Sr3Al2Sn2 in Immm, (100) surface, 11.1 Å film
functional: r²SCAN+SOC
calculated Eg: 0.00 eV